Computed values

Q: What does r²SCAN give for Co2CsP2 (space group I4/mmm) (uniaxially strained by -0.8% along [001])?
A: The average DOS within approximately ±0.2 eV of the Fermi level is 0.458 states/eV per atom, the E(ε) − E(0) is 0.341 meV atom⁻¹ and the applied uniaxial stress (σ > 0 for tension) is -0.635 GPa.

Q: What does PBEsol+D3(BJ) give for GaZnAu2Pb (space group P3m1)?
A: The average DOS within approximately ±0.2 eV of the Fermi level is 0.409 states/eV per atom.

Task: estimate the LDA result for SnRu2MnSc2 (space group P-3m1).
Answer: average DOS within approximately ±0.2 eV of the Fermi level 0.735 states/eV per atom, DOS spin polarization near EF -57.34 % and maximum site-projected spin moment 2.851 Bohr magnetons

Q: What does LDA give for Ti2ZrN (space group Cmmm) (with the lattice vectors of ZrTi2O)?
A: The average DOS within approximately ±0.2 eV of the Fermi level is 0.480 states/eV per atom and the mean Fermi speed is 3.623 10⁵ m/s.

Task: estimate the PBEsol+SOC result for SbRh3 (space group Pm-3m).
Answer: average DOS within approximately ±0.2 eV of the Fermi level 0.622 states/eV per atom and mean Fermi speed 3.061 10⁵ m/s

Q: What does r2SCAN+rVV10 give for TiZr3P2Se4 (space group Pm) (remark: doubtful)?
A: The average DOS within approximately ±0.2 eV of the Fermi level is 0.384 states/eV per atom.

Q: What does LDA give for GaW2C (space group P6_3/mmc)?
A: The average DOS within approximately ±0.2 eV of the Fermi level is 0.519 states/eV per atom.

Task: estimate the TPSS result for B2 CuTi (space group Pm-3m) (with the lattice vectors of TiRu).
Answer: average DOS within approximately ±0.2 eV of the Fermi level 0.732 states/eV per atom, mean Fermi speed 3.225 10⁵ m/s, DOS spin polarization near EF -5.96 % and maximum site-projected spin moment 0.610 Bohr magnetons

Task: estimate the HSE result for SnZrSe2Te2 (space group P3m1) (with the lattice vectors of ZrTiSe2Te2).
Answer: average DOS within approximately ±0.2 eV of the Fermi level 0.189 states/eV per atom

Q: What does HSE give for ordered SrGa1.5Al0.5 (space group Cm)?
A: The average DOS within approximately ±0.2 eV of the Fermi level is 0.150 states/eV per atom.

Task: estimate the r²SCAN result for MgRuGa (space group Pmmm).
Answer: average DOS within approximately ±0.2 eV of the Fermi level 0.560 states/eV per atom and mean Fermi speed 4.783 10⁵ m/s

Q: What does r²SCAN give for Pt2Ta (space group I4/mmm)?
A: The average DOS within approximately ±0.2 eV of the Fermi level is 0.376 states/eV per atom, the mean Fermi speed is 5.543 10⁵ m/s, the orientationally averaged unscreened plasma frequency is 4.674 eV, the in-plane Drude plasma frequency is 4.817 eV, the ωp ∥ c is 4.373 eV and the bulk resistivity × MFP, directional mean is 14.34 10⁻¹⁶ Ω m².

Q: What does vdW-DF3-opt1 give for AlZnAu2Mg (space group P3m1)?
A: The average DOS within approximately ±0.2 eV of the Fermi level is 0.260 states/eV per atom.

Task: estimate the optB88-vdW result for AuPd4La (space group Cmmm).
Answer: average DOS within approximately ±0.2 eV of the Fermi level 0.486 states/eV per atom

Task: estimate the rMGGAC result for NiRu2Y3 (space group P4/mmm).
Answer: average DOS within approximately ±0.2 eV of the Fermi level 0.379 states/eV per atom

Q: What does rVV10 give for Zr2SSeTe2 (space group P3m1) (uniaxially strained by +1% along [11-20])?
A: The average DOS within approximately ±0.2 eV of the Fermi level is 0.225 states/eV per atom, the E(ε) − E(0) is 0.621 meV atom⁻¹ and the applied uniaxial stress (σ > 0 for tension) is 0.750 GPa.

Task: estimate the GGA-PBEsol result for PtAl4 (space group R-3m).
Answer: average DOS within approximately ±0.2 eV of the Fermi level 0.390 states/eV per atom, orientationally averaged unscreened plasma frequency 7.768 eV, in-plane Drude plasma frequency 7.583 eV, ωp ∥ c 8.126 eV, bulk resistivity × MFP, directional mean 8.657 10⁻¹⁶ Ω m² and resistivity–mean free path product in the basal plane 9.326 10⁻¹⁶ Ω m²

Q: What does BEEF-vdW give for 2H-NbS2 (space group P63/mmc) (+1.2% biaxial strain in the (0001) plane)?
A: The average DOS within approximately ±0.2 eV of the Fermi level is 0.992 states/eV per atom, the E(ε) − E(0) is 3.815 meV atom⁻¹ and the mean biaxial stress (tension positive) is 2.474 GPa.

Q: What does LDA give for Cu2Si (space group P-62m)?
A: The average DOS within approximately ±0.2 eV of the Fermi level is 0.233 states/eV per atom.

Task: estimate the GGA-PBEsol result for Rb2SrIn (space group P4/mmm) (on the lattice of Ba2SrIn) (remark: doubtful).
Answer: average DOS within approximately ±0.2 eV of the Fermi level 1.034 states/eV per atom and mean Fermi speed 2.787 10⁵ m/s

Task: estimate the optB88-vdW+U result for Zr2O (space group P4_2/mnm).
Answer: average DOS within approximately ±0.2 eV of the Fermi level 0.542 states/eV per atom

Task: estimate the HSE result for W2TaZrSi2 (space group Fmm2).
Answer: average DOS within approximately ±0.2 eV of the Fermi level 0.583 states/eV per atom, G_Hill 110.5 GPa, VRH-averaged elastic modulus E 286.2 GPa, Voigt-Reuss-Hill Poisson ratio ν_VRH 0.295, longitudinal sound speed in the polycrystalline material 5.563 km s⁻¹ and transverse acoustic velocity vT in polycrystalline form 3.002 km s⁻¹

Task: estimate the HSE result for Y2PdNiAl4 (space group Amm2).
Answer: average DOS within approximately ±0.2 eV of the Fermi level 0.341 states/eV per atom

Q: What does r2SCAN+SOC give for AuSc2Hf (space group P4/mmm)?
A: The average DOS within approximately ±0.2 eV of the Fermi level is 0.854 states/eV per atom and the mean Fermi speed is 2.918 10⁵ m/s.

Q: What does GGA-PBEsol give for PbCu2BeSe4 (space group I-42m)?
A: The average DOS within approximately ±0.2 eV of the Fermi level is 0.384 states/eV per atom, the G_Hill is 21.16 GPa, the VRH-averaged elastic modulus E is 57.26 GPa, the elastic stiffness coefficient c11 is 84.95 GPa, the elastic stiffness coefficient c12 is 53.71 GPa and the elastic stiffness coefficient c13 is 57.31 GPa.

Q: What does r²SCAN give for RuTiSr2O6 (space group I4/m)?
A: The average DOS within approximately ±0.2 eV of the Fermi level is 0.212 states/eV per atom, the DOS spin polarization near EF is -100 % and the maximum site-projected spin moment is 1.250 Bohr magnetons.

Task: estimate the r2SCAN+D3(BJ)-ATM result for C11b Pd2Hf.
Answer: average DOS within approximately ±0.2 eV of the Fermi level 0.570 states/eV per atom and mean Fermi speed 4.329 10⁵ m/s

Task: estimate the WC result for Hf2Ta2GeSi (space group P4mm).
Answer: average DOS within approximately ±0.2 eV of the Fermi level 0.635 states/eV per atom

Q: What does GGA-PBEsol give for AlCuRh2 (space group P4/mmm) (with the lattice vectors of Ni2CuAl)?
A: The average DOS within approximately ±0.2 eV of the Fermi level is 0.959 states/eV per atom, the mean Fermi speed is 3.479 10⁵ m/s, the orientationally averaged unscreened plasma frequency is 6.199 eV, the in-plane Drude plasma frequency is 6.246 eV, the ωp ∥ c is 6.104 eV and the bulk resistivity × MFP, directional mean is 5.820 10⁻¹⁶ Ω m².

Task: estimate the BEEF-vdW result for Au2P2Se3S (space group P1).
Answer: average DOS within approximately ±0.2 eV of the Fermi level 0.176 states/eV per atom

Task: estimate the TM result for Zr2AuC (space group P63/mmc).
Answer: average DOS within approximately ±0.2 eV of the Fermi level 0.862 states/eV per atom

Q: What does SG4 give for LaNiC2 (space group Amm2)?
A: The average DOS within approximately ±0.2 eV of the Fermi level is 0.515 states/eV per atom and the mean Fermi speed is 2.933 10⁵ m/s.